{"formula": "Ta(OEt)5 adsorbed on hydroxylated α-Al2O3(0001), with 15.3 bridging OH per nm²", "case": "coverage 0.73 per nm², intact", "xc": "r²SCAN+rVV10", "remark": "not checked against measurements; counts from the monomer, though the vapour can be largely dimers", "adsorption energy, defined as E(adsorbate/surface) − E(surface) − E(free adsorbate) [eV]": -2.05}